DFT results

According to r2SCAN, MoCaNa<sub>4</sub>O<sub>6</sub> [Fddd, no. 70] has a density of 3.74 g/cm³, an energy above competing phases of 24 meV/atom and a cohesive energy of 4.65 eV/atom. At the r2SCAN level, Al<sub>6</sub>ThSm [P-6m2, no. 187] shows a density of 5.42 g/cm³, an energy above competing phases of -5 meV/atom and a states at Fermi level of 0.16 per eV per atom. At the r2SCAN level, AlZnF<sub>5</sub> [Immm, no. 71] shows a density of 3.87 g/cm³ and a cohesive energy of 4.63 eV/atom. At the r2SCAN level, AlMgLiF<sub>6</sub> [P312, no. 149] shows a density of 3.06 g/cm³, an energy above competing phases of 51 meV/atom and a cohesive energy of 5.02 eV/atom. According to r2SCAN, Pt<sub>3</sub>U [Pm-3m, no. 221] has a density of 19.10 g/cm³, an energy above competing phases of 11 meV/atom, a cohesive energy of 6.50 eV/atom and a states at Fermi level of 1.03 per eV per atom. Experiment gives Pt3U (DO19 type, P63/mmc) a density of 19.43 g/cm³ (X-ray density, X-ray diffraction). At the r2SCAN+rVV10 level, NiTiNbSe6 [P3m1] shows a density of 5.93 g/cm³, a cohesive energy of 4.51 eV/atom and a states at Fermi level of 0.40 per eV per atom. According to r2SCAN, SnThF<sub>6</sub> [P2<sub>1</sub>, no. 4] has a density of 6.71 g/cm³, an energy above competing phases of 17 meV/atom and a cohesive energy of 5.47 eV/atom. At the r2SCAN level, Nd<sub>4</sub>PO<sub>4</sub>Cl [P-3m1, no. 164] shows a density of 6.04 g/cm³ and an energy above competing phases of 55 meV/atom. According to r2SCAN+rVV10, InSBr [P2<sub>1</sub>/m, no. 11] has a density of 4.77 g/cm³, an energy above competing phases of 27 meV/atom and a cohesive energy of 3.25 eV/atom. According to r2SCAN, Au<sub>4</sub>La<sub>3</sub>Ge<sub>4</sub> [P-4m2, no. 115] has a density of 9.94 g/cm³, an energy above competing phases of 7 meV/atom, a cohesive energy of 4.54 eV/atom and a states at Fermi level of 0.38 per eV per atom. According to r2SCAN+rVV10, LaNaSiSe<sub>4</sub> [P2<sub>1</sub>2<sub>1</sub>2<sub>1</sub>, no. 19] has a density of 4.28 g/cm³, an energy above competing phases of 29 meV/atom and a cohesive energy of 4.38 eV/atom. According to r2SCAN+rVV10, KTi2As2H [P4/mmm] has a density of 4.04 g/cm³, a cohesive energy of 3.96 eV/atom and a states at Fermi level of 0.524 per eV per atom. According to r2SCAN, ReMoW<sub>2</sub>C<sub>4</sub> [P3m1, no. 156] has a density of 14.10 g/cm³, an energy above competing phases of 35 meV/atom, a cohesive energy of 7.54 eV/atom and a states at Fermi level of 0.16 per eV per atom. According to r2SCAN+rVV10, TlI<sub>2</sub> [P-3m1, no. 164] has a density of 6.56 g/cm³, an energy above competing phases of 116 meV/atom, a cohesive energy of 2.13 eV/atom and a states at Fermi level of 0.83 per eV per atom. According to r2SCAN+U, MoTaNaO<sub>6</sub> [Ima2, no. 46] has a density of 4.68 g/cm³ and an energy above competing phases of 47 meV/atom. According to r2SCAN, Ni<sub>2</sub>ErP<sub>2</sub> [I4/mmm, no. 139] has a density of 8.44 g/cm³, an energy above competing phases of -6 meV/atom and a states at Fermi level of 0.28 per eV per atom.